Calculated properties

barium iron nickel phosphide (BaFeNiP$_2$) (C2, #5), V$_\text{Ba}^{0}$ defect, vs. pure elements, 30 atoms/cell by DFT-PBEsol -> defect formation enthalpy ΔH$_f$ 2.88 eV